Calculated properties

The (10$\bar{1}$3) face of trigonal Fe$_{2}$Co$_{3}$Ge [P$\bar{3}$m1] was studied in r2SCAN meta-GGA, where its surface energy σ equals 2.26 J/m².